Pd4Si3Ge (space group Pm) was studied in PBEsol, where its mean distance from Si to its 8 nearest neighbours equals 2.580 Å and its mean distance from Ge to its 8 nearest neighbours equals 2.618 Å.